DFT results

r2SCAN+rVV10 gives the reaction SiHCl(g) → SiHCl* (addition to dangling bonds; one Si atom bonds to the bare site) at a bare Si atom on otherwise H-covered 4H-SiC(11-20) (a neighbouring C bears H, 1.07 nm² cell) a ΔZPE of reaction (separated reactants → product) of 0.09 eV. rev-vdW-DF2 gives the bond scission of adsorbed RuOF that gives RuO* and F* on ruthenium (0001) (remark: this method missed its lab check) an Ea from the adsorbed reactant of 0.83 eV. HSE06 predicts that monoclinic ZrO2 of space group P21/c doped with La (6.25% of cation sites) and Ga (6.25% of cation sites), compensated by vacancies on 3.12% of O sites (fully relaxed, single Zr28La2Ga2O62 SQS) (remark: not checked against measurements) has a shortest lattice parameter of the pseudocubic cell of 5.166 Å, a length of the middle pseudocubic axis of 5.207 Å and a longest cell edge in the pseudocubic setting of 5.334 Å. PBEsol gives interstitial S solute at the asymmetric 52.2° Σ75 (3 -4 0)/(2 -11 10) boundary in fcc Cu (site no. 21 of 62 in order of increasing energy from a machine-learning potential, 1.04 solutes per nm²) (remark: not checked against measurements; the solute changed the boundary's structure) an energy change on moving the solute from its most stable site in bulk Cu to this site (negative if bound) of -0.48 eV. HSE06 (partly with r2SCAN force constants) + T-matrix and Boltzmann transport predicts that Ir on Si's site in diamond cubic Si (space group Fd-3m) (charge +1, no free-carrier scattering) (remark: the same calculation in r2SCAN missed its lab check on dopants that give free carriers; rough, as it's largely extrapolated to long waves; from a small supercell, whose images affect the defect strongly) has a κ_lat(300 K) at a defect concentration of 1×10²¹ cm⁻³ of 17.1 W/(m·K). PBE0-D3(BJ) predicts that the gas-phase reaction Mg(SiH3)Cl → MgCl + SiH3 has a R(Mg-Si_LG) in the reactant, LG = leaving group of 2.554 Å, a total Wiberg-Mayer bond order to the dissociating ligand of 0.69, a reciprocal of the compliance constant of the bond that breaks of 102 N/m, a sum of Bader atomic charges over the leaving ligand in the reactant of -0.66 e and an electronic dissociation energy to unrelaxed fragments of 248 kJ mol⁻¹. transition-state theory on RPBE//r2SCAN+rVV10 predicts that the reaction O-Hf(NMe2)3* + H2O → O-Hf(NMe2)2(OH)* + HNMe2 (co-reactant's ligand exchange; following O-H* + Hf(NMe2)4 → O-Hf(NMe2)3* + HNMe2; the grafted Hf is bonded to two O of the surface) on monoclinic ZrO2(-111) ALD starting surface with 4.5 bridging hydroxyls (OH) per nm² (A = 1.33 nm² per surface cell) (remark: r2SCAN+rVV10 missed its lab check on barriers; the barrier may be largely the molecule's release from another site) has a log10(k/s⁻¹) from the adsorbed state at 400 °C of 5.0. PBEsol on HSE06 geometries gives the model's only O atom bonded to four Zn in the amorphous In3GaZn2O8 in a stack of bilayer of a-HfO2 on top of a-In3GaZn2O8 (remark: atoms' shifts narrowly missed their lab check; one small model of the interface) an O 1s ΔBE (initial state) vs. the a-In3GaZn2O8 interior average of 0.35 eV. DD-PBE0 on HSE06 geometries predicts that As on Si's site next to interstitial O in alpha-quartz SiO2 (space group P3221) (charge 0, spin 1/2, about C1 symmetry, nucleus: Si with 4 O at 1.60 to 1.61 Å, 3.57 Å from the atom with the most spin) has an integrated spin magnetization in the atom's Voronoi volume of 0.000 electrons. HSE06 on r2SCAN geometries predicts that SiGe (F-43m) with Sb on 6.25% of the Si sites (1.5×10²¹ cm⁻³) (ordered alloy, periodic array of neutral dopants, at the undoped r2SCAN lattice, no spin-orbit coupling) (remark: this method missed its lab check) has a calculated band gap change of the undoped host at the same electron concentration in a jellium background of -0.057 eV. harmonic transition-state theory on optB88-vdW//rev-vdW-DF2 predicts that SiI2N(C(CH3)(NCH(CH3)2))(CH(CH3)2)* decomposition to SiI2* and iPr-amd* on NiSi(111) with Ni/Si termination (iPr-amd: N,N'-diisopropylacetamidinate) (remark: the same calculation in rev-vdW-DF2 missed its lab check on barriers; the surface itself rearranges; a bond is so stretched that an adsorbate may be little more than its pieces; close to its periodic image, so may depend on the cell's size; further bonds break past the saddle) has a log10 of the reverse rate constant in s⁻¹ at 300 °C, per site at unit coverages of 0.3. scalar-relativistic r2SCAN predicts that an isolated pair of neutral Mo and Te atoms (lowest electronic state found, positive if the Te end is positive) has a dipole at 2.4 Å internuclear separation of -3.70 D.